| compound | space group | system | functional | effective mass of electrons [m_e] |
|---|---|---|---|---|
| ZnSnO3 | C2/m | -2% uniaxial strain along [010] | DFT-PBEsol | 0.17 |